First-principles data

Calculations on the (10$\bar{1}$1) Sc$_3$Zr$_2$N$_4$ surface (R$\bar{3}$m, no. 166) (d$_{slab}$ = 5.5 Å) with r2SCAN+SOC (remark: doubtful: it includes the strain energy of another functional's geometry) yield a surface energy of 2.56 J/m2.
Calculations on the (100) surface of ZrCuSiP (P4/nmm) (7.1 Å film) with GGA-PBEsol yield a surface energy of 2.01 J/m2.
With r2SCAN meta-GGA, we obtain for the (11-20) surface of LuTlS2 (R-3m) (7.7 Å film) a surface energy of 0.70 J/m2.
With BEEF-vdW, we obtain for the (010) ScBiSe$_3$ surface (P2$_1$/m, no. 11) (d$_{slab}$ = 7.9 Å) (remark: doubtful: it includes the strain energy of another functional's geometry) a surface energy of 0.45 J/m2.